[GGA-PBEsol] ordered AlAs0.5Sb0.5 in Pmc2_1, (010) surface, 14.4-Å-thick slab: calculated minimum direct band gap = 0.631 eV
[HSE06] CdSe in P42/mnm, (101) surface, 11.2 Å film: calculated minimum direct band gap = 2.184 eV [experiment: bulk CdSe (P63mc): band gap = 1.74 eV (300 K)]
[HSE06] AlSiCN in P3m1, (11-20) surface, 6.2-Å-thick slab: calculated minimum direct band gap = 3.443 eV
[GGA-PBEsol] SrMgH4 in Cmc21, (010) surface, 19.9 Å film: calculated minimum direct band gap = 2.902 eV